Computed values

compound & space group & system & theory & ionization energy [eV] \\
\hline
SrBiO3(11-20) & R-3, no. 148 & thickness t = 12.2 Å & TASK & 5.0 \\